Computed values

When Cd substituting for Al (6-fold site) in Sr2CaAg2Al7 (C2/m) (1 in 21) is calculated with r2SCAN, the lattice constant a is 9.906 Å, the lattice constant b is 5.720 Å, the lattice constant c is 9.699 Å, the mean distance from the doped site to its 6 nearest neighbours is 2.955 Å and the change in volume per atom is 0.755 %.

When Ga substituting for Ge in SrZrGe2O7 (C2) (1 in 6) is calculated with PBEsol, the net spin moment of the cell is 1 μB and the largest spin moment on one atom is 0.349 μB.

When monoclinic Hf5S8Se2 (C2/m, monoclinic) is calculated with r2SCAN+D3(BJ), the hole mass (harmonic mean over directions) is 0.789 m_e.

When a substitutional gold impurity at the tantalum site (Au_{Ta}) (site 1 of 2) in 6R-TaS2 (R3m, rhombohedral) (1 in every 8 substituted) is calculated with rev-vdW-DF2, the density of states within about 0.4 eV of the Fermi level is 0.516 states/eV per atom.

We ran rVV10 on a neutral vacancy on the selenium sublattice (V_{Se}) (site 2 of 2) in triclinic AgSe2O5 (P-1, triclinic) (32 atoms/cell) and found that its mean outward shift of the defect site's first shell of neighbours is -0.167 Å and its largest shift of a host atom is 1.287 Å.

We ran rSCAN on MgZnSiGeO6 (Cm) and found that its electron effective mass is 0.32 m_e.

We ran HISS on a substitutional magnesium impurity at the lithium site (Mg_{Li}) (site 1 of 3) in orthorhombic Li3NpO4 (Fmmm, orthorhombic) (1 in every 12 substituted) and found that its computed widest gap near the Fermi level is 1.579 eV, its computed gap between filled and empty levels is 1.579 eV, its net spin moment of the cell is 9 μB and its largest spin moment on one atom is 2.346 μB.

We ran RPA@r2SCAN on orthorhombic W2BC2 (Imm2, orthorhombic) and found that its formation energy is 0.47 eV/atom.

When the monoclinic MnRh3Pt(010) surface (P21/m, monoclinic) (t_film = 5.7 Å) is calculated with r2SCAN (remark: not the ground state; doubtful), the work function is 4.81 eV.

When Ba2MnAs2O8 (P-1) is calculated with r2SCAN, the largest spin moment on one atom is 4.304 μB.

When Ni substituting for Ga in InGa2AlSb4 (P-42m) (1 in 8) is calculated with HSE06 (remark: doubtful: it includes the strain energy of another functional's geometry), the substitution energy is 1.77 eV.

We ran HSE12s on the tetragonal RuCo2Ni2Al5(110) surface (P4mm, tetragonal) (t_film = 8.2 Å) (remark: doubtful: it includes the strain energy of another functional's geometry) and found that its surface energy is 1.86 J/m2.